A neutral vacant Sc site (Va_{Sc}) (next to 6 Ag, 2 Cu and 6 Sc) in Sc6Ag5Cu in Immm (24-atom cell, chemical potentials of the pure elements) was studied in r²SCAN, where its E_f equals 1.5 eV.

Within r2SCAN+SOC, a neutral Ca-on-Pt antisite defect (Ca_{Pt}) (next to 3 Ca, 2 Ga and 4 Sn) in Ca2Pt2GaSn3 in Cm (32-atom cell, chemical potentials of the pure elements) (remark: doubtful: it includes the strain energy of another functional's geometry) is found to have an E_f of 3.0 eV.

A neutral P-on-Ga antisite defect (P_{Ga}) in GaPOS3 in P1 (36-atom cell, chemical potentials of the pure elements) was studied in r2SCAN+rVV10 (remark: doubtful: it includes the strain energy of another functional's geometry), where its E_f equals 3.2 eV.

Within LAK, a neutral vacant O site (Va_{O}) in MgLaNO in Pmc21 (32-atom cell, chemical potentials of the pure elements) (remark: doubtful: it includes the strain energy of another functional's geometry) is found to have an E_f of 6.5 eV.

Within PBEsol, a neutral interstitial F atom (F_{i}) in Ga5AlAsSb5 in Pm (24-atom cell, chemical potentials of the pure elements) (remark: doubtful: a reported test of magnetic order or of stability may not show what is said of it) is found to have an E_f of -2.3 eV.

A neutral vacant Pt site (Va_{Pt}) in Co2PtNi3 in Amm2 (36-atom cell, chemical potentials of the pure elements) was studied in r²SCAN, where its E_f equals 1.8 eV.

A neutral vacant In site (Va_{In}) (next to 2 As and 2 P) in In3Ga5P5As3 in Pmm2 (32-atom cell, chemical potentials of the pure elements) was studied in r2SCAN+D3(BJ), where its E_f equals 2.7 eV.

Within PBEsol, a neutral interstitial B atom (B_{i}) in LaYSbO2 in I4mm (25-atom cell, chemical potentials of the pure elements) is found to have an E_f of 1.7 eV.

Within r²SCAN, a neutral Ir vacancy (site 3 of 3) in W2Mo2Ir3Pt in Pmm2 (32-atom cell, from the pure elements) is found to have an E_f of 3.6 eV.

A neutral vacant O site (Va_{O}) (site 1 of 3) in lanthanum indium oxide (LaInO3) in P21/m (30-atom cell, chemical potentials of the pure elements) was studied in MACE-MPA-0 (machine-learned potential), where its E_f equals 3.8 eV.

A neutral Sc-on-Bi antisite defect (Sc_{Bi}) (3-fold site) in Ba3Sc2Bi4 in C2/m (27-atom cell, chemical potentials of the pure elements) was studied in r²SCAN, where its E_f equals 3.8 eV.

Within r²SCAN, a neutral Fe vacancy in Fe3Ge in Pm-3n (32-atom cell, Ge-rich) is found to have an E_f of 1.4 eV.

A neutral Ga vacancy (next to 1 As, 2 P and 1 Sb) in Ga8P6AsSb in Amm2 (32-atom cell, from the pure elements) was studied in PET-OMAD-S+D3(BJ) (machine-learned potential), where its E_f equals 2.4 eV.

A neutral vacant N site (Va_{N}) (next to 6 Ta) in Ta2NbN3 in P63/mmc (48-atom cell, chemical potentials of the pure elements) was studied in HSE06 (remark: doubtful: it includes the strain energy of another functional's geometry), where its E_f equals 3.4 eV.

A neutral As-on-S antisite in a sheet of SiAsS (36-atom cell, from the pure elements) was studied in r²SCAN, where its E_f equals 2.0 eV.

A neutral Cu vacancy in Y2CuSe in R-3m (28-atom cell, from the pure elements) was studied in HSE06 (remark: doubtful: it includes the strain energy of another functional's geometry), where its E_f equals 0.4 eV.